DFT results

| crystal | system | theory | remark | ¹⁷⁵Lu isotropic hyperfine coupling constant A_iso [MHz] | anisotropic ¹⁷⁵Lu hyperfine constant b (A∥ = a + 2b) [MHz] |
|---|---|---|---|---|---|
| m-HfO₂ | complex of C incorporated on the O sublattice and Lu incorporated on the Hf sublattice (C_O–Lu_Hf), charge 0, spin 1/2, on the O site with 3 Hf at a mean 2.08 Å, about C1 symmetry, nucleus: Lu with 6 O at 2.15 to 2.33 Å, part of the defect, 2.86 Å from the atom with the most spin | r²SCAN on HSE06 geometries | the isotropic part lacks core polarization | -13.6 | -1.72 |